First-principles data

Formula & Case & Theory & Remark & Result \\
\hline
Σ13 (31-40)[0001] symmetric tilt grain boundary in hcp Re & - & PBEsol + Landauer transport & the same calculation in r2SCAN missed its lab check & specific resistance 1.61 fΩ m²; mean electron reflection probability 64.9 %; Landauer–Büttiker conductance per unit area 0.4036 ×10¹⁵ S/m² \\
bare Au(111) surface & ordered monolayer of the carboxylic acid C19H38O2 (R-COOH → RCOO* + ½ H2, R = octadecyl), 4.58 molecules per square nanometre, with 1 in the computational cell & optB88-vdW on rev-vdW-DF2 geometries & not checked against measurements; noisy by about 0.05 eV; without the herringbone reconstruction & bare-substrate work function 5.46 eV \\
unsupported 6-cation-layer (100) slab cleaved from ferroelectric o-HfO$_{2}$ (Pca21) & 1 by 2 cell, nothing adsorbed on either side, c is the polar direction & PBEsol on r2SCAN+rVV10 geometries & not checked against measurements & surface energy per unit area (mean of both faces) 1.63 J/m^2; total energy relative to the bulk m-phase (P21/c) 489.1 meV per cation; energy of the parent bulk crystal relative to the bulk monoclinic (P21/c) phase 60.0 meV per cation; magnitude of the vacuum-level offset between the two faces 0.00 eV \\
amorphous Ga-Zn oxide (Ga:Zn = 1:1) & Ga atom (neighbours O at 1.79, 1.86, 1.89 and 1.90 Å; nearest metal Ga at 2.96 Å; 5.03 Å from the defect) at an O vacancy (charge +1; the missing O was bonded to 1 Ga and 2 Zn; nearest metals Zn at 1.6 Å, Zn at 2.0 Å, Ga at 2.8 Å, Ga at 3.2 Å and Ga at 3.4 Å) & r²SCAN & a learned potential made the glass; this form is never the stable one in HSE06 & spin-up minus spin-down s-electron count in the atomic PAW sphere 0.002 electrons; p-projected spin density integrated over the atomic PAW sphere 0.002 electrons; on-site d spin population (PAW sphere) 0.000 electrons \\
acid ionization [Si(C$_{4}$H$_{5}$O$_{6}$)(OH)$_{3}$](aq) ⇌ H⁺(aq) + [Si(C$_{4}$H$_{4}$O$_{6}$)(OH)$_{3}$]⁻(aq) & ligand, in any protonation state: L-tartrate & r2SCAN-D4/SMD//B3LYP-D4 with no outer waters and a literature proton hydration energy & the same calculation in ωB97M-V/SMD missed its lab check; the method's mean absolute error on like measurements is 4.0 log units & acid dissociation exponent at 25 °C 0.9 \\
Ir(111), with a quarter layer of O in fcc hollows (2×2) & surface O atom (bonded to Ir, and to C of the adsorbate; 0.8 Å above the adsorbate-free surface's top heavy atom) beside intact adsorbed CF3COOH, coverage 0.98 per nm² & PBEsol ΔSCF on r2SCAN+rVV10 geometries & its lab check passed, but had no case like this; at best metastable, as a reacted form is lower; a bond of the surface opens & O 1s core-level binding energy (CLBE, Fermi-level reference, aligned to one measured peak) 530.53 eV \\
gas-phase bond fission of LuCl$_{3}$ yielding LuCl$_{2}$ + Cl & - & ωB97M-V//ωB97X-D3(BJ) & not checked against measurements & bond dissociation energy (BDE) at 0 K 5.23 eV \\
amorphous 1:1:2 indium-gallium-zinc oxide & Zn atom (neighbours O at 1.90, 1.91 and 2.01 Å; nearest metal Ga at 2.84 Å; 1.97 Å from the defect) at an O vacancy (charge +1; the missing O was bonded to 1 Ga and 2 Zn; nearest metals Ga at 1.8 Å, Zn at 2.0 Å, Zn at 2.4 Å, Zn at 3.5 Å and Zn at 3.7 Å) & HSE06 on r2SCAN geometries & not checked against measurements; a learned potential made the glass; the isotropic part lacks core polarization; this form is never the stable one in HSE06 & isotropic ⁶⁷Zn hyperfine coupling constant 78.6 MHz; zinc-67 principal hyperfine parameter A of smallest magnitude 69.1 MHz; principal value of A(⁶⁷Zn) with the second-largest magnitude 75.1 MHz; zinc-67 principal hyperfine parameter A of largest magnitude 91.7 MHz \\